Relaxed structures from a DFT study of HCOO adsorbed on Ru(10-15) precovered with 1.2 dmbd per nm²

They can include metastable forms and reference structures, such as a clean host or a free molecule. Learned potentials proposed many of the starting structures, and made any amorphous part.

A slab (C13H21O2Ru100), relaxed in rev-vdW-DF2 with the first 50 atoms held:
136
Lattice="14.2115 0 0 -6.4626 11.9131 0 0 0 25" pbc="T T F"
Ru 7.378 0.919 6
Ru 6.086 3.301 6
Ru 4.793 5.684 6
Ru 3.501 8.067 6
Ru 2.208 10.449 6
Ru 0.273 0.148 6.134
Ru -1.02 2.53 6.134
Ru -2.312 4.913 6.134
Ru -3.605 7.296 6.134
Ru -4.897 9.678 6.134
Ru 4.793 1.058 6.803
Ru 3.501 3.441 6.803
Ru 2.208 5.824 6.803
Ru 0.916 8.206 6.803
Ru -0.377 10.589 6.803
Ru 11.899 0.287 6.937
Ru 10.607 2.67 6.937
Ru 9.314 5.053 6.937
Ru 8.022 7.435 6.937
Ru 6.729 9.818 6.937
Ru 2.208 1.198 7.607
Ru 0.916 3.581 7.607
Ru -0.377 5.963 7.607
Ru -1.669 8.346 7.607
Ru -2.962 10.729 7.607
Ru 9.314 0.427 7.741
Ru 8.022 2.81 7.741
Ru 6.729 5.192 7.741
Ru 5.437 7.575 7.741
Ru 4.144 9.957 7.741
Ru -0.377 1.338 8.411
Ru -1.669 3.72 8.411
Ru -2.962 6.103 8.411
Ru -4.254 8.485 8.411
Ru -5.547 10.868 8.411
Ru 6.729 0.567 8.544
Ru 5.437 2.949 8.544
Ru 4.144 5.332 8.544
Ru 2.852 7.714 8.544
Ru 1.559 10.097 8.544
Ru 11.25 1.477 9.214
Ru 9.957 3.86 9.214
Ru 8.665 6.242 9.214
Ru 7.372 8.625 9.214
Ru 6.08 11.008 9.214
Ru 4.144 0.706 9.348
Ru 2.852 3.089 9.348
Ru 1.559 5.471 9.348
Ru 0.267 7.854 9.348
Ru -1.026 10.237 9.348
Ru 8.671 1.62 10.024
Ru 7.375 4.012 10.018
Ru 6.09 6.391 10.014
Ru 4.798 8.769 10.016
Ru 3.502 11.151 10.022
Ru 1.569 0.853 10.119
Ru 0.278 3.233 10.119
Ru -1.022 5.616 10.114
Ru -2.32 7.996 10.119
Ru -3.61 10.38 10.116
Ru 6.079 1.762 10.765
Ru 4.794 4.141 10.792
Ru 3.498 6.526 10.794
Ru 2.198 8.906 10.794
Ru 0.904 11.293 10.776
Ru 13.182 0.981 10.943
Ru 11.891 3.353 10.942
Ru 10.592 5.734 10.921
Ru 9.304 8.129 10.953
Ru 8.011 10.521 10.959
Ru -0.409 9.017 11.617
Ru -1.698 11.416 11.625
Ru 10.578 1.112 11.726
Ru 3.493 1.881 11.652
Ru 9.283 3.495 11.708
Ru 2.182 4.268 11.659
Ru 8.013 5.884 11.723
Ru 0.894 6.66 11.654
Ru 6.718 8.274 11.728
Ru 5.414 10.649 11.729
Ru 0.873 2.027 12.339
Ru -0.382 4.416 12.317
Ru -1.712 6.801 12.325
Ru -2.998 9.172 12.331
Ru -4.29 11.557 12.335
Ru 7.966 1.251 12.466
Ru 6.67 3.631 12.476
Ru 5.386 6.014 12.472
Ru 4.085 8.395 12.476
Ru 2.822 10.782 12.459
Ru 12.604 2.236 13.118
Ru 11.293 4.563 13.144
Ru 10.037 6.965 13.145
Ru 8.712 9.375 13.139
Ru 7.435 11.758 13.123
Ru 4.189 3.837 13.228
Ru 2.905 6.201 13.231
Ru 5.445 1.418 13.294
Ru 1.616 8.548 13.269
Ru 0.271 10.931 13.285
H 8.933 3.642 14.831
C 11.603 3.31 15.001
H 8.071 5.162 15.094
C 0.764 9.776 15.134
H -1.923 10.166 15.12
O 7.111 11.388 15.143
H 10.734 2.683 15.215
C 10.221 5.395 15.191
O 8.204 9.402 15.159
H 8.529 1.027 15.274
H 12.561 2.85 15.332
C 11.524 4.744 15.252
C 10.075 6.827 15.287
C 0.723 11.219 15.34
C -0.569 11.898 15.338
C 5.794 1.43 15.418
C 8.955 4.584 15.399
H -1.384 6.493 15.362
H -0.096 9.168 15.436
H 1.735 9.311 15.415
H 2.877 11.373 15.431
H -2.728 11.714 15.388
H -0.55 4.936 15.486
H 9.11 7.199 15.647
H -3.287 7.423 15.639
C 8.449 0.031 15.738
H 6.686 2.004 15.68
C 7.54 10.335 15.703
C -1.838 11.124 15.654
C -1.468 5.473 15.766
H 4.884 1.816 15.892
H 8.86 4.344 16.475
H -1.871 10.918 16.74
H 8.482 0.164 16.836
H 7.311 10.217 16.779
H -1.507 5.543 16.869

A slab (C13H21O2Ru100), relaxed in rev-vdW-DF2 with the first 50 atoms held:
136
Lattice="14.2115 0 0 -6.4626 11.9131 0 0 0 25" pbc="T T F"
Ru 7.378 0.919 6
Ru 6.086 3.301 6
Ru 4.793 5.684 6
Ru 3.501 8.067 6
Ru 2.208 10.449 6
Ru 0.273 0.148 6.134
Ru -1.02 2.53 6.134
Ru -2.312 4.913 6.134
Ru -3.605 7.296 6.134
Ru -4.897 9.678 6.134
Ru 4.793 1.058 6.803
Ru 3.501 3.441 6.803
Ru 2.208 5.824 6.803
Ru 0.916 8.206 6.803
Ru -0.377 10.589 6.803
Ru 11.899 0.287 6.937
Ru 10.607 2.67 6.937
Ru 9.314 5.053 6.937
Ru 8.022 7.435 6.937
Ru 6.729 9.818 6.937
Ru 2.208 1.198 7.607
Ru 0.916 3.581 7.607
Ru -0.377 5.963 7.607
Ru -1.669 8.346 7.607
Ru -2.962 10.729 7.607
Ru 9.314 0.427 7.741
Ru 8.022 2.81 7.741
Ru 6.729 5.192 7.741
Ru 5.437 7.575 7.741
Ru 4.144 9.957 7.741
Ru -0.377 1.338 8.411
Ru -1.669 3.72 8.411
Ru -2.962 6.103 8.411
Ru -4.254 8.485 8.411
Ru -5.547 10.868 8.411
Ru 6.729 0.567 8.544
Ru 5.437 2.949 8.544
Ru 4.144 5.332 8.544
Ru 2.852 7.714 8.544
Ru 1.559 10.097 8.544
Ru 11.25 1.477 9.214
Ru 9.957 3.86 9.214
Ru 8.665 6.242 9.214
Ru 7.372 8.625 9.214
Ru 6.08 11.008 9.214
Ru 4.144 0.706 9.348
Ru 2.852 3.089 9.348
Ru 1.559 5.471 9.348
Ru 0.267 7.854 9.348
Ru -1.026 10.237 9.348
Ru 8.672 1.622 10.021
Ru 7.381 4.006 10.015
Ru 6.09 6.383 10.008
Ru 4.799 8.768 10.017
Ru 3.504 11.152 10.023
Ru 1.56 0.849 10.12
Ru 0.275 3.23 10.125
Ru -1.016 5.614 10.119
Ru -2.309 7.992 10.113
Ru -3.609 10.377 10.111
Ru 6.076 1.757 10.793
Ru 4.788 4.14 10.792
Ru 3.493 6.525 10.79
Ru 2.209 8.905 10.765
Ru 0.912 11.281 10.777
Ru 10.598 5.754 10.938
Ru 8.015 10.511 10.937
Ru 13.184 0.982 10.95
Ru 11.888 3.375 10.956
Ru 9.301 8.124 10.951
Ru -0.397 9.033 11.622
Ru -1.702 11.421 11.613
Ru 10.586 1.119 11.728
Ru 3.476 1.884 11.653
Ru 9.295 3.499 11.728
Ru 2.178 4.267 11.66
Ru 8.005 5.883 11.726
Ru 0.892 6.668 11.654
Ru 6.708 8.272 11.716
Ru 5.417 10.654 11.72
Ru 0.873 2.014 12.348
Ru -0.418 4.404 12.343
Ru -1.705 6.792 12.335
Ru -2.961 9.183 12.316
Ru -4.283 11.556 12.326
Ru 7.991 1.256 12.458
Ru 6.678 3.614 12.474
Ru 5.388 6 12.468
Ru 4.098 8.38 12.471
Ru 2.816 10.768 12.463
Ru 12.564 2.217 13.134
Ru 11.301 4.613 13.121
Ru 10.014 7.004 13.12
Ru 8.742 9.336 13.15
Ru 7.442 11.728 13.147
Ru 4.193 3.815 13.228
Ru 2.916 6.188 13.228
Ru 5.465 1.457 13.265
Ru 1.583 8.556 13.293
Ru 0.272 10.947 13.285
H 5.921 8.7 14.835
C 6.051 0.074 15.137
O 10.969 4.244 15.139
H 6.879 7.231 15.069
C 9.309 8.296 15.072
C 8.062 9.038 15.146
H -1.521 9.517 15.136
H 5.923 10.774 15.143
O 12.031 2.241 15.154
C 6.892 11.282 15.167
H 2.964 11.393 15.238
H 9.207 7.209 15.283
C 0.664 9.724 15.34
C 8.095 10.496 15.257
C 0.787 11.178 15.333
H 8.534 1 15.398
H 6.184 1.145 15.408
H -0.655 8.004 15.421
C 6.777 8.28 15.385
C 1.826 8.861 15.413
H -3.993 8.722 15.501
H -3.949 10.822 15.453
H -1.382 11.593 15.453
H 13.337 0.326 15.698
H 1.516 0.35 15.709
C 11.381 3.183 15.698
C -0.67 9.074 15.674
H 2.795 9.304 15.654
C 2.083 11.857 15.71
H 1.668 7.891 15.9
C -4.902 11.177 15.868
H 6.536 8.3 16.464
H 11.15 3.069 16.773
H -0.857 9.173 16.759
H 2.226 11.819 16.806
H -4.893 10.985 16.957
